| formula | functional | remark | result |
|---|---|---|---|
| reaction Mo(SiH3)F5(g) + e⁻ → Mo(SiH3)F4⁺(g, rearranged) + F⁻(g) + e⁻ | ωB97M-V//ωB97X-D3(BJ) | not checked against measurements | reaction threshold energy from thermochemistry at 0 K 7.50 eV |
| vapor-phase conversion of IrCl(CO)2 into Ir(SiH3)2Cl(CO)2 via Si2H6 oxidative addition | PBE0-D3(BJ) on a saddle from the learned potential OrbMol-v2 | not checked against measurements; DFT didn't confirm this saddle | saddle-point electronic energy on the singlet PES relative to the reactant asymptote -82.7 kJ/mol |